HSE06 predicts that substitutional Sb on a threefold-coordinated Si site with three Si neighbors near the HfO2/Si(001) interface (0.7 Å into the Si from interface 2, the lower (001) face of Si against HfO2) (remark: one site in one model; not checked against measurements) has a passivation reaction energy (negative if exothermic) exchanging atoms with rhombohedral Sb and Si (Fermi level at mid-gap of Si) of -0.82 eV.
HISS gives substitutional Sb at a Si dangling-bond site back-bonded to three N atoms near the SiO2/Si3N4 interface (6.8 Å into the amorphous Si3N4 from interface 1) (remark: one site in one model; not checked against measurements) a passivation reaction energy (negative if exothermic) exchanging atoms with rhombohedral Sb and Si (Fermi level at mid-gap of amorphous Si3N4) of 3.45 eV.